{"compound": "strontium orthovanadate", "space_group": "R-3m", "system": "ε_[0001] = -1.2%, uniaxial", "method": "DFT (PBEsol)", "remark": "without LO-TO splitting", "highest optical phonon frequency at Γ [1/cm]": 903}
{"compound": "TaCrAl10", "space_group": "P312", "method": "PET-OMat-S (machine-learned potential)", "lowest Γ-point phonon frequency excluding acoustic modes (imaginary reported as negative) [1/cm]": 121.5}
{"compound": "Ge5Si", "space_group": "P3m1", "system": "under 0.5 GPa", "method": "PBE0", "theoretical minimum direct energy gap [eV]": 1.774}
{"compound": "Ga2Al2SiO8", "space_group": "C2/m", "system": "+1.6% equibiaxial strain in (001), other strain components zero", "method": "DFT (PBE)", "mean nearest-neighbour (NN) spacing [Å]": 1.845, "minimum first-shell distance around Al [Å]": 1.888, "maximum first-shell bond length around aluminum [Å]": 2.043}
{"compound": "MgZnO2", "space_group": "C2/m", "method": "DFT (LDA)", "formation energy per atom [eV atom⁻¹]": -2.3}
{"compound": "zirconium disulphide", "space_group": "Pca21", "system": "ε_[100] = -1.5%, uniaxial", "method": "GFN1-xTB (tight binding)", "volume [Å³ per atom]": 20}
{"compound": "ordered MoS0.25Se1.75", "space_group": "P3m1", "system": "(0001)-plane biaxial strain: -1%", "method": "GFN1-xTB (tight binding)", "CBM effective mass [m0]": 0.82}
{"compound": "ScB3P4", "space_group": "R3m", "system": "under 3 GPa", "method": "BLYP", "DOS within ~0.2 eV of EF [states/eV per atom]": 0.508}
{"compound": "ordered Hf0.25Ti0.75Si", "space_group": "P21/m", "system": "P21/m ordering, 30% unlike pairs", "method": "DFT (r2SCAN)", "mass per unit volume [g/cm³]": 5.880, "mean nearest-neighbour (NN) spacing [Å]": 2.500, "a-axis lattice constant [Å]": 6.623, "b-axis lattice constant [Å]": 3.668, "unit-cell parameter c [Å]": 10.10, "angle β between the conventional lattice vectors a and c [degrees]": 90.49}
{"compound": "ordered Hf0.75Zr0.25O2", "space_group": "P1", "method": "mBJ", "remark": "doubtful: the differences between the cells may be largely numerical noise or rounding", "CBM effective mass [m0]": 1.76}
{"compound": "CdZn2O3", "space_group": "Cm", "system": "(001)-plane biaxial strain: +3.6%", "method": "DFT (PBEsol)", "remark": "doubtful: the gap is so narrow that the bands may be crossed or inverted", "theoretical VBM–CBM gap [eV]": 0.0}
{"compound": "Ca3ZnS4", "space_group": "Pm-3m", "method": "DFT (r2SCAN)", "volume [Å³ per atom]": 22}
{"compound": "Hf2ZrSiO8", "space_group": "Pmm2", "system": "same cell size and shape as Hf2ZrTiO8", "method": "DFT (PBEsol)", "theoretical VBM–CBM gap [eV]": 1.4}
{"compound": "Pb3HfZr2O9", "space_group": "Cmmm", "method": "DFT (r2SCAN)", "remark": "doubtful", "hole effective mass (harmonic mean over directions) [m0]": 0.526}
{"compound": "IrCoSi2", "space_group": "P21", "method": "PET-OMat-S (machine-learned potential)", "volume [Å³ per atom]": 12}
{"compound": "ordered Bi2Se0.5Te2.5", "system": "2D sheet, uniaxial ε = +2% along the shortest lattice translation", "method": "PBEsol+D3", "remark": "doubtful", "CBM depth below vacuum [eV]": 4.9}